| Crystal | Symmetry | Case | Theory | Remark | Formation energy from the elements [eV atom⁻¹] | experiment |
|---|---|---|---|---|---|---|
| TaSi3C4 | P3m1, No. 156 | - | GGA-PBE | - | -0.05 | - |
| CoIrNiAl | Pmmm, No. 47 | - | GGA-PBEsol | - | -0.34 | - |
| CrTaN2 | R-3m, No. 166 | - | MACE-MPA-0 (machine-learned potential) | - | -0.69 | - |
| ordered W0.75Mo0.25Se3 | P4/mmm, No. 123 | - | DFT-LDA | doubtful: it includes the strain energy of another functional's geometry | 0.25 | - |
| WMoSTe3 | P3m1, No. 156 | - | rev-vdW-DF2 | - | -0.33 | - |
| AuAgZn2 | Fm-3m | - | PET-MAD-S 1.6 (machine-learned potential) | - | -0.16 | - |
| cobalt aluminide (CoAl) | R-3m, No. 166 | FM | GGA-PBEsol | doubtful: it includes the strain energy of another functional's geometry | -0.23 | CoAl (Pm-3m): formation enthalpy -110 kJ/mol, or -0.56 eV/atom |
| cubic hafnia | Fm-3m, No. 225 | - | GGA-PBE | - | -3.54 | HfO2 (phase not stated): formation enthalpy -1140 kJ/mol (298 K) |
| ilmenite-type zinc metasilicate | R-3, No. 148 | - | GGA-PBEsol | doubtful: it includes the strain energy of another functional's geometry | -2.21 | ZnSiO3 (phase not stated): formation enthalpy -294.6 kcal/mol (298 K) |
| InGa2Al2Sb5 | R3m, No. 160 | - | r²SCAN | - | -0.23 | - |
| TiOsAs | P31m, No. 157 | - | GGA-PBEsol | - | -0.52 | - |
| TiZrN2 | P-6m2 | - | GGA-PBEsol | - | -1.81 | - |
| InGa2Al3N6 | Pm, No. 6 | - | MACE-MPA-0 (machine-learned potential) | - | -0.86 | - |
| ordered Mn3P0.5As1.5 | Cmc21, No. 36 | - | GGA-PBE | - | -0.22 | - |
| ZrSi5C2Ge4 | Pm, No. 6 | - | optB88-vdW | - | 0.15 | - |
| SnReS4 | P2/m, No. 10 | - | MACE-MPA-0 (machine-learned potential) | doubtful: it includes the strain energy of another functional's geometry | -0.24 | - |
| VSeS | P-6m2, No. 187 | - | optB86b-vdW | doubtful: it includes the strain energy of another functional's geometry | -0.88 | - |
| Al4Sb3As | Amm2 | - | GGA-PBE | - | -0.22 | - |
| gamma2-CoZn13 | - | - | SevenNet-l3i5 (machine-learned potential) | - | -0.06 | - |
| MnInAlO4 | Imma, No. 74 | - | PBE+U | - | -2.47 | - |
| Hg3Zn2S3Se2 | Cm | - | GGA-PBE | - | -0.42 | - |
| PbMgSeTe | R3m, No. 160 | - | r2SCAN+rVV10+SOC | - | -0.73 | - |
| EuAg3Hg2 | Cmmm, No. 65 | - | SevenNet-0 (machine-learned potential) | - | -0.21 | - |
| CoAuCu | P3m1, No. 156 | - | optB88-vdW | - | 0.27 | - |
| TaSbO5 | I4mm | - | optB88-vdW | - | -1.87 | - |
| La2ScLuO6 | Pm, No. 6 | - | GGA-PBE | - | -3.49 | - |
| NaFeSn2F11 | C2/m, No. 12 | - | PBE+U | - | -2.81 | - |
| CSiO4 | P63, No. 173 | - | SevenNet-0 (machine-learned potential) | - | -1.82 | - |
| LaYGa2O6 | P4/mmm | - | GGA-PBEsol | - | -2.67 | - |
| Ir2PdNiSi4 | Pm, No. 6 | - | GGA-PBEsol | - | -0.68 | - |
| Ir2PtRuSi4 | Pm | - | GGA-PBEsol | doubtful: it includes the strain energy of another functional's geometry | -0.72 | - |
| Mg2AuIn | Pmm2 | - | LAK | doubtful: it includes the strain energy of another functional's geometry | -0.20 | - |